formula	space group	theory	mean atomic volume [A^3/atom]
BaGaGeH	P3m1	r²SCAN+rVV10	20.9
PdP3	Im-3	r2SCAN meta-GGA	17.1
orthorhombic strontium thioaluminate	C222	r²SCAN+rVV10	23.4
monoclinic Cs2BaW2O8	C2/c	r2SCAN meta-GGA	20.1
monoclinic Ga15AlO16(OH)16	P2	r2SCAN meta-GGA	7.7
LaIr	Cmcm	DFT (PBE)	24.3
orthorhombic Cs2Pt2Sn	Immm	DFT (PBE)	34.0
Tl2ZnSiO4	R3	r2SCAN meta-GGA	15.0